First-principles data

| Formula | System | Functional | Remark | Eb (positive if bound) vs. interstitial H 4.1 Å into amorphous SiO2, EF at the valence band maximum of amorphous InGaZnO4 [eV] |
|---|---|---|---|---|
| substitutional C on an O site with added H near the amorphous SiO2/amorphous InGaZnO4 interface | at a depth of 1.2 Å in amorphous SiO2 from interface 1 | HSE | one site in one model; includes a wider rearrangement of the stack; an unsure charge correction; its depth differs with its charge; the passivant doesn't stay bonded at the defect; not checked against measurements | 0.06 |